crystal & case & theory & W-O distance at the transition state (a bond that the reaction forms) [Å] & W-N distance at the transition state (a bond that the reaction breaks) [Å] & lower bound on the transition state's imaginary frequency [cm-1] \\
\hline
hydroxylated α-cristobalite SiO2(101) with 4.9 single silanols per nm² & reaction O-W(NtBu)2(NMe2)* + OH → O-W(NtBu)2(OH)* + NMe2 (ligand's substitution by a radical; following O-H* + W(NtBu)2(NMe2)2 → O-W(NtBu)2(NMe2)* + HNMe2; the grafted W is bonded to one O of the surface), surface cell area 1.63 nm² & r2SCAN+rVV10 & 1.92 & 3.14 & 95 \\